DFT results

We ran HSE06 on r2SCAN geometries on an In atom (with a share of the trapped electrons; neighbours O at 2.17, 2.22, 2.28 and 2.42 Å; nearest metal Zn at 2.64 Å; 1.41 Å from the defect) at an O vacancy (charge 0; the missing O was bonded to 2 In and 2 Zn; nearest metals In at 1.4 Å, Zn at 2.0 Å, Zn at 2.0 Å, Zn at 3.3 Å and Ga at 3.3 Å) in amorphous InGaZnO4 (cooled at 270 K/ps) (remark: such values missed their lab check, which had only other elements; a learned potential made the glass; the structure isn't a minimum in HSE06; includes a lasting rearrangement of the glass; the sign means little, as η is near 1) and found that its ¹¹⁵In quadrupolar coupling constant C_Q is 182 MHz and its quadrupolar asymmetry parameter ηQ is 0.87.
We ran harmonic transition-state theory on r2SCAN+rVV10//rev-vdW-DF2 on *Al(CH₃)₂ + *CuCl → *Al(CH₃)₂Cl + *Cu on Al-terminated θ-phase CuAl₂(001) (remark: the same calculation in rev-vdW-DF2 missed its lab check on barriers; the surface itself rearranges; the saddle is only one stage's, and another may be higher; DFT didn't follow the whole path) and found that its log10 of the reverse rate constant in s⁻¹ at 300 °C, per site at unit coverages is 8.6.
When gaseous Rh(acac) (name: (acetylacetonato)rhodium) is calculated with ωB97M-V//ωB97X-D3(BJ) (remark: a ground state's spin is unsure; spin-contaminated), the rhodium 4d content of the orbital vacated by vertical electron removal is 85 %, the rhodium 5s content of the orbital vacated by vertical electron removal is 6 %, the oxygen 2p content of the orbital vacated by vertical electron removal is 6 % and the root-mean-square radius of the orbital emptied on vertical ionisation is 1.2 Å.
We ran RPBE on a Ga dangling bond (backed by three N) near the interface of Si3N4 on the polar faces of Al0.25Ga0.75N (0.6 Å into the Al0.25Ga0.75N from interface 1, the metal face, (0001), of Al0.25Ga0.75N against Si3N4, total charge 0, reaction: Ga• + H2O → Ga-OH + H) (remark: one path at one site in one model; the bonds that change differ from those named; a higher saddle may be missing; the products have a lower arrangement; not checked against measurements) and found that its ETS − EFS is 0.79 eV.
We ran PBEsol ΔSCF on r2SCAN geometries on a Ge atom occupying a Si lattice site paired with an As atom occupying a Si lattice site in alpha-quartz O₂Si (#154) (charge -1, atom: As with 4 O at 1.80 to 1.98 Å, part of the defect) (remark: such values missed their lab check) and found that its As 3d core-level binding energy shift relative to substitutional As on the Si site in charge state +1 is -4.61 eV.
We ran detailed balance with unit sticking on optB88-vdW//rev-vdW-DF2 on Al(CH3)2Cl adsorbed on Rh(211) (remark: the same calculation in rev-vdW-DF2 missed its lab check on binding energies; some starts fell apart, so it may be short-lived) and found that its log10(k_des/s⁻¹) at 200 °C is -8.4, its log10(k_des/s⁻¹) at 300 °C is -4.0 and its log10(k_des/s⁻¹) at 400 °C is -0.9.
When the band of the O-H stretch of hydrogen-bonded OH bonded to two Al (2 modes per cell) at the reacting site before the step O-H* + HfI4 → O-HfI3* + HI on surface-hydroxylated α-Al₂O₃(0001) with bridge-bonded OH at an areal density of 15.3 nm⁻² (1.4 nm² cell) is calculated with PBEsol, the average bond length for the stretching mode is 0.989 Å.
We ran r2SCAN+rVV10//PBE0-D3(BJ) on the gas-phase reaction N2H4 → NHNH + H2 (remark: not checked against measurements) and found that its ΔH_rxn at 298 K is 115.5 kJ mol⁻¹.
When the etch step (*Si)Ge(OH)3 + H2O(g) → *SiH + Ge(OH)4(g) (H2O breaking the last Ge-Si back bond; once the site has reacted with 2 H2O) on Si₀.₅Ge₀.₅(100)-(2×1):H (one H per dimer atom) (at the Ge that starts bonded to O at 1.78, O at 1.79, O at 1.80 and Si at 2.39 Å, whose 2.39 Å bond breaks, 1.22 nm² cell) is calculated with HSE06-D3(BJ)//r2SCAN+rVV10 with a ωB97M-V cluster correction (remark: not checked against measurements; may include the relief of strain in an etched pit; one random arrangement of the alloy), the overall reaction energy (isolated reactants to isolated products) is 0.13 eV, the energy change on forming the adsorbed products from the separated reactants is -0.36 eV and the E_des of the gaseous product is 0.49 eV.
When the gas-phase dissociative electron attachment e⁻ + ZrCl(OEt) → Zr(OEt)⁻ + Cl is calculated with PBE0-D3(BJ)//ωB97X-D3(BJ) (remark: not checked against measurements; a ground state's spin is unsure), the thermodynamic threshold (T = 0 K) is 4.80 eV.
When the reaction Pt(MeCp)(CH3)3(g) + SiH3CH3(g) → PtSi(s) + cyclo[C(CH2)CHCHCHCH](g) + 2 C2H4(g) + 4 H2(g) is calculated with rev-vdW-DF2 (remark: this method missed its lab check, putting depositions too far uphill), the ZPE-uncorrected reaction energy (electronic energies only) is 1.02 eV, the reaction free energy ΔG(T = 200 °C, pi = 1 bar for each gas) is -2.52 eV, the reaction free energy ΔG(T = 300 °C, pi = 1 bar for each gas) is -3.12 eV and the reaction free energy ΔG(T = 400 °C, pi = 1 bar for each gas) is -3.72 eV.
When the reaction Ru(tmm)(CO)3 → Ru(tmm)(CO)2* + CO* (Ru(tmm)(CO)3 = tricarbonyl(trimethylenemethane)ruthenium) at a full inhibitor layer of thiophene (bound by thiophene → C4H3S* + ½ H2; 3.9 per nm²), less one molecule per cell, on clean TiN(100) (1.78 nm² cell, gas at 10 Pa) is calculated with transition-state theory on r2SCAN+rVV10 (remark: not checked against measurements; no saddle was found; the product can fall back, so it assumes a further step that takes 1 s; the products lie above the transition state; with estimated vibrations), the common logarithm of the net per-site reaction rate in s⁻¹ at 150 °C, competition from other reactions ignored is -13.9, the common logarithm of the net per-site reaction rate in s⁻¹ at 250 °C, competition from other reactions ignored is -12.8 and the common logarithm of the net per-site reaction rate in s⁻¹ at 350 °C, competition from other reactions ignored is -12.9.
When Re2P (Pnma) (r2SCAN structure, axes b < a < c) is calculated with PBEsol + Boltzmann transport with a constant mean free path (remark: the same calculation in r2SCAN missed its lab check), the ordinary Hall coefficient R0 at 295 K in a weak field parallel to a (negative for electron-like carriers) is -1.51 ×10⁻¹⁰ m³/C, the weak-field ordinary Hall coefficient at 295 K with the magnetic field along the b axis is -1.62 ×10⁻¹⁰ m³/C, the normal Hall coefficient at 295 K in a weak magnetic field parallel to c (negative for n-type conduction) is 0.756 ×10⁻¹⁰ m³/C and the ordinary ⟨RH⟩ (295 K, B → 0, orientation average) is -0.790 ×10⁻¹⁰ m³/C.
We ran RPBE on the hop of a single Mo impurity into an adjacent W vacancy in W (#229) (2.74 Å jump with fractional vector 0.5, 0.5, 0.5) (remark: not checked against measurements) and found that its saddle-point energy relative to the initial state is 1.56 eV.
We ran r2SCAN on r2SCAN+rVV10 geometries on a surface Al atom (bonded to 6 Al, and to Cl and Mo of the adsorbate; 0.3 Å above the adsorbate-free surface's top heavy atom) beside the adsorbed product of the step MoCl5 → MoCl4* + Cl* on bare Al(111) (coverage 0.91 per nm²) (remark: the product may have lower forms) and found that its Bader effective charge of aluminum in the ground state is 0.79 e and its Bader charge of Al with the core hole (hole charge included) is -0.43 e.
When the gas-phase reaction MoO2Br2 + SiH3OSiOSiH3 → MoO2(SiBr(OSiH3)2)Br (second reactant: a molecular model of a twofold Si, which is a silylene; surface modeled: silica) is calculated with ωB97M-V//ωB97X-D3(BJ), the Eckart tunneling correction factor for the highest transition state at 100 °C is 1, the Eckart tunneling correction factor for the highest transition state at 200 °C is 1, the Eckart tunneling correction factor for the highest transition state at 300 °C is 1 and the Eckart tunneling correction factor for the highest transition state at 400 °C is 1.
We ran r2SCAN+rVV10 on a surface Ru atom (bonded to 6 Al and 4 Ru, and to Si of the adsorbate; 0.1 Å above the adsorbate-free surface's top heavy atom; one of 2 alike) beside intact adsorbed SiH2 on clean RuAl(110) (coverage 1.00 per nm²) (remark: at best metastable, as a reacted form is lower) and found that its smallest bonded Ru–Al distance is 2.58 Å, its largest bond length d(Ru–Al) is 2.64 Å, its shortest Ru–Ru bond length is 2.84 Å, its longest Ru–Ru bond is 3.12 Å and its Ru–Si bond length to the adsorbate is 2.39 Å.
When a Mg atom occupying an Al lattice site in w-AlN (in its lowest form at each charge) is calculated with DD-r2SCAN (remark: not checked against measurements), the algebraically smallest eigenvalue of Pij, the elastic dipole tensor, in the 0 charge state (positive if the crystal expands) is 3.3 eV, the middle principal value of the elastic dipole tensor Pij at q = 0 (positive = expands the crystal) is 10.0 eV and the largest principal value of the elastic dipole tensor in charge state 0 (positive for lattice expansion) is 10.0 eV.
We ran r2SCAN on HSE06 geometries on the In vacancy paired with a Sn atom occupying an In lattice site in bixbyite In₂O₃ (charge -1, spin 1/2, on the In site with 6 O at a mean 2.18 Å and the In site with 6 O at a mean 2.19 Å, about C1 symmetry, nucleus: In with 6 O at 2.08 to 2.28 Å, 2.28 Å from the atom with the most spin) (remark: this charge is never the stable one) and found that its ¹¹⁵In nuclear quadrupole coupling constant is -105 MHz and its spin density integrated over the atom's Voronoi cell is -0.006 electrons.
We ran rev-vdW-DF2 on SiHN(C(CH₃)(NCH₃))(CH₃) on Ru(10-15) (remark: some starts fell apart, so it may be short-lived) and found that its Bader net charge Q_ads is -0.22 e, its adsorption-induced work function shift Δφ for a surface area of 1.35 nm² per adsorbate is -0.74 eV and its highest-frequency harmonic mode of the adsorbate is 3032 cm-1.
We ran r2SCAN-D4//ωB97X-D3(BJ) on the gas-phase dissociation SiH2FCl → SiH2F + Cl (remark: not checked against measurements) and found that its BDE at 0 K is 4.79 eV.
We ran B2GP-PLYP-D3(BJ)//ωB97X-D3(BJ) on the gas-phase dissociation Ga(C5Me5)Me → Ga(C5Me5) + CH3 (remark: not checked against measurements) and found that its BDE at 0 K is 0.32 eV.
We ran scalar-relativistic MP2 on the isolated neutral He–Tl diatomic system (lowest electronic state found, relative to the separate atoms) (remark: not checked against measurements) and found that its potential energy of interaction with the atoms 0.35 Å apart is 749.8 eV, its potential energy of interaction with the atoms 0.4 Å apart is 531.4 eV, its potential energy of interaction with the atoms 0.45 Å apart is 384.4 eV and its potential energy of interaction with the atoms 0.5 Å apart is 283.7 eV.
We ran HISS on an As atom occupying an O lattice site in monoclinic Ga₂O₃ (on the O site with 3 Ga neighbours at a mean 1.87 Å, net spin 0 μB at charge +1 and 1 μB at charge 0, in a metastable form at charge 0) (remark: one charge is never the lowest (negative U)) and found that its total mass-weighted distortion ΔQ (+1/0) is 3.60 amu^½ Å and its largest atom displacement on changing charge state, +1/0 is 0.48 Å.